Task: estimate the scalar-relativistic PBE0 result for a neutral Br atom interacting with a neutral I atom in vacuum (ΔE = E_pair − ΣE_atom, lowest electronic state identified) (remark: not checked against measurements).
Answer: pair potential V(r) at r = 1.3 Å 69.78 eV, pair potential V(r) at r = 1.4 Å 46.67 eV, pair potential V(r) at r = 1.5 Å 30.58 eV, pair potential V(r) at r = 1.6 Å 19.44 eV, pair potential V(r) at r = 1.8 Å 6.599 eV and pair potential V(r) at r = 2 Å 0.839 eV

Q: What does DD-PBE0 on HSE06 geometries give for a vacancy on the Zr sublattice in zircon (ZrSiO4) (charge -3, spin 1/2, about Cs symmetry, nucleus: Si with 4 O at 1.60 to 1.69 Å, 1.69 Å from the atom with the most spin) (remark: this charge is never the stable one; the state is in doubt)?
A: The ∫(ρ↑ − ρ↓) dV over the atom's Voronoi cell is -0.004 electrons.